First-principles data

* Si-O bond breaking by H2O in the water-solvated Si(OH)3-OSiH3 cluster model of SiO2, +3 explicit H2O, pure H2O, associative, not the lowest path found: ωB97M-V/SMD//B3LYP-D4 (remark: this method missed its lab check) ΔG‡(25 °C, largest rise from reactants or any earlier minimum) 85.5 kJ/mol
* amorphous indium gallium zinc oxide with an atomic ratio of In:Ga:Zn = 3:1:2, O atom (neighbours Zn at 1.99 Å (which has 4 O), In at 2.14 Å (5 O), In at 2.30 Å (5 O), In at 2.39 Å (4 O); 2.97 Å from the defect) at an O vacancy (charge 0; the missing O was bonded to 3 In and 1 Zn; nearest metals Zn at 1.5 Å, In at 2.0 Å, In at 2.4 Å, In at 2.7 Å and In at 3.4 Å), spectrum broadened by 1 eV, photon energies calibrated using the experimental ZnO peak: r2SCAN with a full core hole (remark: such values missed their lab check; a learned potential made the glass; includes a lasting rearrangement of the glass) O K-edge absorption onset at a cross section of 0.25 Mb 530.95 eV, O K-edge absorption centroid position in the 528–548 eV window 538.12 eV, 1st peak energy in O K-XANES (of 2 peaks) 534.7 eV, O K-edge photoabsorption peak location (no. 2 of 2) 536.8 eV
* layered hexagonal phase of AlN with a scandium cation fraction of 50%, constrained to stay flat, ε_xx = ε_yy = -3% referred to the wurtzite phase's (0001) plane, one SQS realization, Al24Sc24N48: r2SCAN+rVV10 effective number of nearest neighbors of Al 3.4, mean bond length around Al 1.837 angstrom, effective number of nearest neighbors of Sc 4.2, mean bond length around Sc 2.038 angstrom, effective number of nearest neighbors of N 3.5, mean bond length around N 1.919 angstrom
* SiO2 on the polar faces of 4H-SiC, added N atom (bonded to 3 C at 1.54 to 1.58 Å; 3.2 Å into the 4H-SiC from the interface at the Si face (0001) of 4H-SiC) at a C vacancy with 3 N in place of 3 Si beside it (charge +2; spin moment 1 μB; 3.7 Å into the 4H-SiC from the interface at the Si face (0001) of 4H-SiC) in a stack: r2SCAN ΔSCF on HSE06 geometries (remark: atoms' shifts narrowly missed their lab check; one small model of the interface; the mean of any spin-split line; includes a wider rearrangement of the stack; atoms move off their sites) N 1s binding energy relative to the 4H-SiC valence band maximum, calibrated to one measured line 398.63 eV
* CoSi2 (#225), Au_{i} migration: r²SCAN net atomic charge of Au from Bader analysis, lowest-energy state -1.69 e, μ(Au) in the lowest-energy state 0.0 μB, ground-state relaxation volume 14.8 Å3, shortest Au-Si distance in the lowest-energy state 2.50 angstrom, shortest Au-Co distance in the lowest-energy state 2.66 angstrom
* clean anatase-TiO2(101) slab, surface Ti atom (bonded to 6 O; 1.4 Å below the surface's top heavy atom; one of 6 alike): r2SCAN ΔSCF on r2SCAN+rVV10 geometries (remark: less sure for a transition metal in a compound) ΔBE(Ti 2p3/2) vs. the substrate peak 0.06 eV, initial-state Ti 2p3/2 chemical shift referenced to the substrate signal -0.14 eV, Ti 2p3/2 XPS shift due to final-state effects, measured from the substrate's own peak 0.20 eV
* one Cu atom adsorbed on the W(110) slab with an applied equibiaxial tensile strain of 1.5%: transition-state theory on PBEsol with r2SCAN+rVV10's prefactor (remark: not checked against measurements) jump rate per path along the easiest diffusion direction at 25 °C 1.4e+06 s⁻¹, jump rate per path along the easiest diffusion direction at 100 °C 2.1e+07 s⁻¹, jump rate per path along the easiest diffusion direction at 250 °C 4.3e+08 s⁻¹, jump rate per path along the easiest diffusion direction at 400 °C 2.3e+09 s⁻¹
* amorphous Si2N2O (1.7 NH2/nm², 3.4 OH/nm², 3.4 NH/nm²), reaction PH2(tBu) → C4H10P* + H* (by P-H scission, with the H going to the surface's N or O, opening one of the surface's Si-N bonds; PH2(tBu) = (tert-butyl)phosphine), 1.18 nm² periodic slab model: HSE06-D3(BJ)//r2SCAN+rVV10 (remark: not checked against measurements; its edge-sharing tetrahedra may be unusually reactive; one patch of a glass that a learned potential made; the slab has a lower form) reaction energy before product desorption, relative to the separated reactants, with the surface annealed -0.61 eV
* beta-Si3N4 (#176), Li_{i}, charge state +1, free-carrier scattering neglected, defect concentration 1 × 10²⁰ cm⁻³, directionally averaged: HSE06 (partly with r2SCAN force constants) + T-matrix and Boltzmann transport (remark: the same calculation in r2SCAN missed its lab check on dopants that give free carriers; the defect's scattering is probably a little low; this method makes the pure crystal's conductivity far too high; rough, as an atom is too loosely held to be harmonic) κ_L (300 K, massless defect, IFC perturbation only) 175 W/m-K
* CH2CCCHCHC* + O* -> CHCCCHCHC* + OH* on Ir (211): rev-vdW-DF2 d_TS(C-H), breaking bond 1.33 angstrom, H-O bond length in the transition state (forming bond) 1.26 angstrom, imaginary frequency of the transition state (magnitude, rigid slab) 1384 cm⁻¹, net Bader charge of the adsorbate at the transition state -1.08 e, ZPE correction to the forward barrier -0.13 eV
* gaseous Si(CH3)3(OSiH2OSiH2OSiH2Cl): ωB97X-D3(BJ) total dipole moment 0.94 D
* Co(iPr-dad)2 adsorbed on Al/Co-terminated CoAl(110), iPr-dad: 1,4-diisopropyl-1,4-diazabutadiene: rev-vdW-DF2 closest Co(ads)–Al(surf) contact 2.91 angstrom, closest N(ads)–Co(surf) contact 1.98 angstrom, closest C(ads)–Co(surf) contact 2.08 angstrom, closest N(ads)–Al(surf) contact 2.06 angstrom, closest H(ads)–Co(surf) contact 1.76 angstrom, longest C-C bond length in the adsorbate 1.54 angstrom